Calculated properties

Task: estimate the HSE06 result for boron at the silicon position (B_Si) in 3C-SiC (3C polytype, charge 0, spin 1/2, about C3v symmetry, nucleus: Si with 4 C at 1.86 to 1.90 Å, 1.86 Å from the atom with the most spin, mean of 3 alike).
Answer: site spin magnetisation (Voronoi-cell integration) 0.006 electrons, atomic s spin population ρ_s (PAW sphere) -0.003 electrons, local p-channel spin population (PAW-sphere projection) -0.007 electrons and d contribution to the site's PAW-sphere spin magnetisation 0.010 electrons

Task: estimate the r2SCAN on HSE06 geometries result for fluorine at an interstitial site paired with substitutional gold (Fᵢ–Au_Si) in diamond cubic Si (space group Fd3̄m) (charge +1, spin 1/2, about Cs symmetry, nucleus: Si with 3 Si at 2.33 to 2.36 Å and 1 Au at 2.44 Å, 4.18 Å from the atom with the most spin, mean of 2 alike).
Answer: site spin magnetisation (Voronoi-cell integration) 0.078 electrons

Task: estimate the PBEsol on HSE06 geometries result for the oxygen self-interstitial (Oᵢ) in α-quartz SiO₂ (space group P3₂21) (charge -1, spin 1/2, about C1 symmetry, nucleus: Si with 5 O at 1.64 to 1.80 Å, 1.7 Å from the atom with the most spin).
Answer: site spin magnetisation (Voronoi-cell integration) -0.008 electrons

Task: estimate the PBEsol on HSE06 geometries result for the lanthanum vacancy (V_La) in hexagonal La₂O₃ (charge -2, spin 1/2, about Cs symmetry, nucleus: La with 7 O at 2.31 to 2.79 Å, 2.73 Å from the atom with the most spin, mean of 2 alike) (remark: this charge is never the stable one; the state is in doubt).
Answer: site spin magnetisation (Voronoi-cell integration) 0.001 electrons

Q: What does DD-PBE0 on HSE06 geometries give for the silicon vacancy paired with phosphorus at the silicon position (V_Si–P_Si) in zinc blende Si₀.₅Ge₀.₅ (an ordered alloy, charge 0, spin 1/2, about C1 symmetry, nucleus: Si with 4 Ge at 2.40 to 2.41 Å, 2.41 Å from the atom with the most spin) (remark: the ground state is unsure)?
A: The site spin magnetisation (Voronoi-cell integration) is 0.047 electrons.

Q: What does DD-PBE0 on HSE06 geometries give for the zirconium self-interstitial (Zrᵢ) in monoclinic ZrO₂ (charge -1, spin 1/2, about C1 symmetry, nucleus: Zr with 6 O at 2.13 to 2.48 Å and 2 Zr at 2.63 to 2.67 Å, part of the defect, 2.67 Å from the atom with the most spin)?
A: The site spin magnetisation (Voronoi-cell integration) is 0.220 electrons.

Task: estimate the r2SCAN on HSE06 geometries result for a single vacancy paired with substitutional arsenic (V_C–As_C) in cubic C (space group Fd3̄m) (charge 0, spin 1/2, about C2h symmetry, nucleus: C with 4 C at 1.53 to 1.55 Å, 2.44 Å from the atom with the most spin, mean of 4 alike).
Answer: site spin magnetisation (Voronoi-cell integration) 0.014 electrons

Task: estimate the PBEsol on HSE06 geometries result for molybdenum at an interstitial site (Moᵢ) in monoclinic HfO₂ (charge -1, spin 1/2, about C1 symmetry, nucleus: Hf with 7 O at 2.04 to 2.25 Å, 5.28 Å from the atom with the most spin).
Answer: site spin magnetisation (Voronoi-cell integration) 0.009 electrons

Task: estimate the r2SCAN on HSE06 geometries result for the gallium vacancy (V_Ga) in zinc blende GaAs (charge -2, spin 1/2, about C3v symmetry, nucleus: Ga with 4 As at 2.45 to 2.46 Å, 6.21 Å from the atom with the most spin, mean of 3 alike) (remark: sensitive to the k-mesh).
Answer: site spin magnetisation (Voronoi-cell integration) 0.008 electrons

Q: What does PBEsol on HSE06 geometries give for the nitrogen vacancy paired with a silicon antisite on the nitrogen site (V_N–Si_N) in beta-Si₃N₄ (charge +1, spin 1/2, on the N site with 3 Si at a mean 1.73 Å and the N site with 3 Si at a mean 1.74 Å, about C1 symmetry, nucleus: Si with 4 N at 1.72 to 1.73 Å, 2.9 Å from the atom with the most spin)?
A: The site spin magnetisation (Voronoi-cell integration) is 0.011 electrons.

Task: estimate the PBEsol on HSE06 geometries result for hydrogen at an interstitial site paired with boron at the silicon position (Hᵢ–B_Si) in orthorhombic Si₂N₂O (space group Cmc2₁) (charge -1, spin 1/2, about C1 symmetry, nucleus: Si with 1 O at 1.64 Å and 3 N at 1.71 to 1.74 Å, 2.82 Å from the atom with the most spin) (remark: this charge is never the stable one).
Answer: site spin magnetisation (Voronoi-cell integration) 0.000 electrons

Q: What does r2SCAN on HSE06 geometries give for the phosphorus vacancy (V_P) in zinc blende InP (charge 0, spin 1/2, about D2d symmetry, nucleus: In with 4 P at 2.56 to 2.57 Å, 4.33 Å from the atom with the most spin, mean of 8 alike) (remark: this charge is never the stable one; a mean over unlike nuclei or directions)?
A: The site spin magnetisation (Voronoi-cell integration) is 0.009 electrons.